Simulation summary

HfO2 (Pca21), C on O's site next to Ti on Hf's site, charge -1, spin 1/2, on the O site with 3 Hf at a mean 2.10 Å, about C1 symmetry, nucleus: Ti with 1 C at 1.89 Å and 6 O at 2.07 to 2.38 Å, part of the defect, 1.89 Å from the atom with the most spin by HSE06 (remark: transition-metal guests' couplings missed their lab check; this charge is never the stable one; much of the isotropic part may be the PAW potential's error; the electron may be partly the host's own; the orbital term is left out, and may be large) -> ⁴⁷Ti isotropic hyperfine coupling constant 1.94 MHz
antiferrodistortive SrTiO3, vanadium replacing titanium, charge -1, spin 1, about C1 symmetry, nucleus: Ti with 6 O at 1.84 to 2.04 Å, 3.85 Å from the atom with the most spin by DD-PBE0 on HSE06 geometries (remark: hardly checked against measurements for such a metal; some of the distortion may be the host's own) -> ⁴⁷Ti isotropic hyperfine coupling constant 1.41 MHz, ⁴⁷Ti anisotropic hyperfine coupling b (A∥ = a + 2b) -0.15 MHz
rutile TiO2 (P42/mnm), Al on Ti's site next to Ga on Ti's site, charge -1, spin 1/2, about C1 symmetry, nucleus: Ti with 6 O at 1.89 to 2.00 Å, 4.45 Å from the atom with the most spin by HSE06 (remark: this charge is never the stable one) -> ⁴⁷Ti isotropic hyperfine coupling constant -0.53 MHz, ⁴⁷Ti anisotropic hyperfine coupling b (A∥ = a + 2b) -0.16 MHz, ⁴⁷Ti quadrupolar coupling constant -20.3 MHz, ηQ 0.34, Voronoi atomic spin population ρ 0.001 electrons
rocksalt MgO, titanium replacing magnesium neighboring fluorine replacing oxygen, charge 0, spin 3/2, about Cs symmetry, nucleus: Ti with 5 O at 2.22 to 2.23 Å and 1 F at 2.28 Å, part of the defect and with the most spin by r2SCAN on HSE06 geometries (remark: transition-metal guests' couplings missed their lab check; much of the isotropic part may be the PAW potential's error; the orbital term is left out, and may be large; in a test radical the isotropic part was over 25% off the all-electron value) -> ⁴⁷Ti isotropic hyperfine coupling constant -1.36 MHz
monoclinic ZrO2 (P21/c), Si on Zr's site next to Ti on Zr's site, charge +1, spin 1/2, about C1 symmetry, nucleus: Ti with 6 O at 1.81 to 2.29 Å, part of the defect, 4.85 Å from the atom with the most spin by r2SCAN on HSE06 geometries (remark: transition-metal guests' couplings missed their lab check; a lower, rearranged state exists; in a test radical the isotropic part was over 25% off the all-electron value) -> ⁴⁷Ti isotropic hyperfine coupling constant 0.11 MHz, ⁴⁷Ti anisotropic hyperfine coupling b (A∥ = a + 2b) -0.07 MHz